First-principles data

ordered Hf$_{0.25}$Ti$_{0.75}$Pd$_{3}$ (space group P4/mmm); r2SCAN; Hf 5d contribution to N(E$_{F}$) in states per eV per Hf atom 0.14; Ti 3d contribution to N(E$_{F}$) in states per eV per Ti atom 1.15; Pd 4d contribution to N(E$_{F}$) in states per eV per Pd atom 0.061
As$_{2}$Rh$_{3}$Y (space group C2/m); r2SCAN; Y 4d contribution to N(E$_{F}$) in states per eV per Y atom 0.22; Rh 4d contribution to N(E$_{F}$) in states per eV per Rh atom 0.35; As 4s contribution to N(E$_{F}$) in states per eV per As atom 0.015; As 4p contribution to N(E$_{F}$) in states per eV per As atom 0.15
Ag$_{3}$Bi$_{2}$Pd$_{4}$ (space group P-3m1); r2SCAN; Pd 4d contribution to N(E$_{F}$) in states per eV per Pd atom 0.26; Ag 4d contribution to N(E$_{F}$) in states per eV per Ag atom 0.050; Bi 6s contribution to N(E$_{F}$) in states per eV per Bi atom 0.053; Bi 6p contribution to N(E$_{F}$) in states per eV per Bi atom 0.50
MnPtZn (space group Imm2); r2SCAN; Mn 3d contribution to N(E$_{F}$) in states per eV per Mn atom 0.33; Pt 5d contribution to N(E$_{F}$) in states per eV per Pt atom 0.17; Zn 3d contribution to N(E$_{F}$) in states per eV per Zn atom 0.007
Ni$_{2}$SiY$_{5}$ (space group I4/mcm); r2SCAN; Y 4d contribution to N(E$_{F}$) in states per eV per Y atom 0.95; Ni 3d contribution to N(E$_{F}$) in states per eV per Ni atom 0.34; Si 3p contribution to N(E$_{F}$) in states per eV per Si atom 0.24
Ag$_{2}$La$_{3}$Sn (space group Cmmm); r2SCAN; La 5d contribution to N(E$_{F}$) in states per eV per La atom 1.17; La 4f contribution to N(E$_{F}$) in states per eV per La atom 0.10; Ag 4d contribution to N(E$_{F}$) in states per eV per Ag atom 0.071; Sn 5s contribution to N(E$_{F}$) in states per eV per Sn atom 0.015; Sn 5p contribution to N(E$_{F}$) in states per eV per Sn atom 0.29
Au$_{2}$Rb$_{2}$Sn (space group C2/c); r2SCAN; Au 5d contribution to N(E$_{F}$) in states per eV per Au atom 0.047; Sn 5s contribution to N(E$_{F}$) in states per eV per Sn atom 0.042; Sn 5p contribution to N(E$_{F}$) in states per eV per Sn atom 0.52
Mo$_{3}$RhV$_{4}$ (space group Pmmm); r2SCAN; V 3d contribution to N(E$_{F}$) in states per eV per V atom 0.59; Mo 4d contribution to N(E$_{F}$) in states per eV per Mo atom 0.50; Rh 4d contribution to N(E$_{F}$) in states per eV per Rh atom 0.51